DFT results

Task: estimate the r2SCAN meta-GGA result for Ba2Au4Sn3Sb (P-4m2).
Answer: average Bader volume per Ba atom 27.2 Å³, average Bader volume per Au atom 27.7 Å³, average Bader volume per Sn atom 24.3 Å³ and average Bader volume per Sb atom 27.4 Å³